When the (100) surface of Cr2As (P4/nmm) (7.0 Å film) is calculated with r²SCAN, the electronic density of states near the Fermi level (within about 0.2 eV) is 0.390 states/eV per atom, the spin polarisation near the Fermi level is 83.41 % and the largest local magnetic moment (spin contribution) is 3.654 μB.

When a (10-10) slab of rhombohedral AuSn2Sb (R-3m) (3.6 Å thick film) is calculated with HSE, the electronic density of states near the Fermi level (within about 0.2 eV) is 0.292 states/eV per atom.

When orthorhombic TiPt4 (Imma) is calculated with r²SCAN, the electronic density of states near the Fermi level (within about 0.2 eV) is 0.639 states/eV per atom.

When a (110) slab of cubic MgFeRhPt (F-43m) (6.4 Å thick film) is calculated with GGA-PBEsol, the electronic density of states near the Fermi level (within about 0.2 eV) is 0.661 states/eV per atom, the spin polarisation near the Fermi level is -38.32 % and the largest local magnetic moment (spin contribution) is 3.208 μB.